{"compound": "Ba2MnAs2", "space_group": "Ibam, no. 72", "method": "r²SCAN+rVV10", "total magnetic moment per atom [μ_B/atom]": 0.00}
{"compound": "V2MoO8", "space_group": "C2/m, no. 12", "method": "r2SCAN", "shear modulus of elasticity [GPa]": 80.6, "Young's modulus E [GPa]": 209, "Poisson's ratio ν": 0.29, "theoretical density [g/cc]": 3.94, "bulk modulus −V(∂P/∂V) [GPa]": 167, "universal elastic anisotropy (A_U)": 1.1}
{"compound": "NiRhGe2", "space_group": "Pmn21", "method": "r2SCAN", "Fermi-level DOS projected onto Ni 3d orbitals (per eV per Ni atom)": 0.35, "Fermi-level DOS projected onto Rh 4d orbitals (per eV per Rh atom)": 0.41, "Fermi-level DOS projected onto Ge 4s orbitals (per eV per Ge atom)": 0.032, "Fermi-level DOS projected onto Ge 4p orbitals (per eV per Ge atom)": 0.17}
{"compound": "RhP3O9", "space_group": "P-1, no. 2", "method": "r2SCAN", "Bader volume averaged over Rh sites [Å³]": 11.7, "Bader volume averaged over P sites [Å³]": 2.9, "Bader volume averaged over O sites [Å³]": 15.7}
{"compound": "Zr2Pt9Sb", "space_group": "P4/mmm", "method": "r2SCAN", "bulk resistivity times mean free path along the axis where the product is largest [×10⁻¹⁶ Ω m²]": 80.2}
{"compound": "Ba2AlSbTe5", "space_group": "Cmc21, no. 36", "method": "r²SCAN + spin-orbit coupling", "SOC-induced valence-band spin splitting [meV]": 35, "spin splitting of the conduction band [meV]": 6, "spin-splitting parameter α of the conduction band [eV Å]": 0.41}
{"compound": "La2Ir4InAs3", "space_group": "P-4m2, no. 115", "method": "r2SCAN", "ratio of absorption cross-section to particle volume for a small sphere suspended in water at wavelengths of 400 to 700 nm [μm²/μm³]": 13, "ratio of absorption cross-section to particle volume for a small sphere suspended in water at wavelengths of 700 to 1350 nm [μm²/μm³]": 5.6}
{"compound": "Sc2AlSi2", "space_group": "P4/mbm", "method": "r2SCAN", "B_0 [GPa]": 108}
{"compound": "Sc2VPd9", "space_group": "P4/mmm, no. 123", "method": "r2SCAN", "d(log moment)/d(log volume)": 2.77, "bulk modulus −V(∂P/∂V) [GPa]": 166}
{"compound": "RbIn2PuBr6", "space_group": "R3", "method": "r²SCAN+U", "Rb 4p orbital occupancy per atom": 6.0, "Rb 4p-band center vs. VBM (occupied states) [eV]": -10.39, "In 5s orbital occupancy per atom": 1.9, "In 5s-band center vs. VBM (occupied states) [eV]": -2.37, "In 5p orbital occupancy per atom": 0.8, "Pu 6d orbital occupancy per atom": 1.8}
{"compound": "Ba2AuInTe5", "space_group": "Cmc21, no. 36", "method": "r²SCAN+rVV10", "N(E_F) with SOC [per eV per atom]": 0.18}
{"compound": "Hf2ZrPd4Sb4", "space_group": "I-42m", "method": "r2SCAN", "VB1–VB2 splitting [eV]": 0.00}
{"compound": "YRhIrIn", "space_group": "F-43m, no. 216", "method": "r2SCAN", "N(E_F) with SOC [per eV per atom]": 0.23}
{"compound": "KSr2AcS4", "space_group": "P2/m, no. 10", "method": "r²SCAN+rVV10", "volume [Å3/atom]": 28.4}
{"compound": "Er12Re5C15", "space_group": "P-62m", "method": "r2SCAN", "B_0 [GPa]": 145}
{"compound": "KCuF4", "space_group": "P21/c, no. 14", "method": "r²SCAN shifted to the HSE06 gap", "static refractive index n(0)": 1.74, "high-frequency dielectric constant": 3.02, "real refractive index (589 nm)": 1.85, "optical anisotropy Δn in the long-wavelength limit": 0.192, "birefringence (λ = 589 nm)": 0.313, "Abbe number": 7.8}